Task: estimate the TM result for RuCa4O6 (R-3c) (-2.4% uniaxial strain along [0001]).
Answer: magnetization M 0.18 μB/atom

Task: estimate the DFT-r2SCAN result for RuCaSr2O6 (I4/m) (-2.4% biaxial strain in the (001) plane, other dimensions held).
Answer: magnetization M 0.20 μB/atom

Task: estimate the DFT-HSE06 result for GaFeMo2N (P4/mmm) (remark: doubtful).
Answer: magnetization M 0.28 μB/atom

Q: What does DFT-r2SCAN give for Pt2Ni3Co3 (Pmmm)?
A: The magnetization M is 1.11 μB/atom.